Simulation summary

According to r2SCAN, a neutral Co-on-Fe antisite defect in FeCo2 [P4/mmm, #123] (24-atom supercell) has a density of states within about 0.4 eV of the Fermi level of 0.701 states/eV per atom, a spin polarisation near the Fermi level of -61.80 %, a net spin moment of the cell of 52.21 μB and a largest spin moment on one atom of 3.026 μB. At the BEEF-vdW level, the (110) surface of CrGeO4 [I4_1md, #109] (6.6 Å thin film) shows a density of states within about 0.2 eV of the Fermi level of 0.327 states/eV per atom, a spin polarisation near the Fermi level of 100 % and a largest spin moment on one atom of 2.484 μB. At the optB88-vdW level, an Ag-on-Pd substitution in Mg5PdZn2 [Fmmm, #69] (1/4 substitution) (remark: doubtful: it includes the strain energy of another functional's geometry) shows a substitution energy of 1.06 eV. At the HSE06 level, a neutral V vacancy (site 4 of 7) in V15Co [Cmmm] (32-atom cell) shows a density of states within about 0.4 eV of the Fermi level of 0.975 states/eV per atom.